Computed values

triclinic MgSO3·5H2O (P-1) / r²SCAN+rVV10 / rigidity modulus: 17 GPa / E-modulus: 45 GPa
NiPd7 (Fm-3m) / r2SCAN meta-GGA / rigidity modulus: 62 GPa / E-modulus: 167 GPa
CaTi(BO3)2 (R-3) / r2SCAN meta-GGA / rigidity modulus: 66 GPa / E-modulus: 169 GPa
V2Cr2GaAl (P3m1) / r2SCAN meta-GGA / rigidity modulus: 81 GPa / E-modulus: 196 GPa